Simulation summary

When the oxidative addition RuH2(PF3)3(g) + CH3OH(g) → RuH3(CH3O)(PF3)3(g) is calculated with ωB97X-D3(BJ), the atomic charge of Ru in the first reactant from Hirshfeld population analysis is 0.06 e, the internuclear distance of the reacting O–H bond in the second reactant is 0.96 Å, the Mayer bond order (MBO) of the reactive O–H bond in the second reactant is 0.98 and the Hirshfeld atomic charge q(O) in the second reactant is -0.26 e.